{"formula": "asymmetric CSL boundary of fcc Cu with an S interstitial, Σ75, 52.2°, (3 -4 0)/(2 -11 10)", "case": "ML-potential energy ranking 57 of 62 (1 = lowest energy), solute loading 1.04 atoms per nm²", "xc": "RPBE", "remark": "not checked against measurements; it moved off that site as it relaxed; may depend on the cell's size", "E_seg relative to the most stable site in bulk Cu (negative if bound) [eV]": -0.76}